At the r2SCAN+rVV10 level, the band of the bend of OH bonded to Si (mixed with the Si-O stretch of OH bonded to Si; the 2nd highest in wavenumber of 3 such; one mode per cell) at the reacting site before the step (O)2Hf(NEtMe)2* + H2O → (O)2Hf(NEtMe)(OH)* + HNEtMe (earlier: Hf(NEtMe)4 binds at O-H and loses NEtMe as HNEtMe, then the grafted group loses NEtMe as HNEtMe to another O-H) on OH-terminated amorphous SiO2 (4.1 OH nm⁻²) (1.5 nm² cell) (remark: such values missed their lab check in r2SCAN+rVV10; one small patch, and a learned potential made the glass) shows a ν̃_harm of 920 cm⁻¹.